Simulation summary

formula  space group  method  result
SrSc2O4  Pnma  PBEsol  enthalpy of formation -3.44 eV/atom
V2Ti  #139  r²SCAN+rVV10  volume 15.2 A^3/atom